Sc4In2YN7 (space group R3m); r2SCAN+D3(BJ)-ATM; V/N: 12.1 Å^3/atom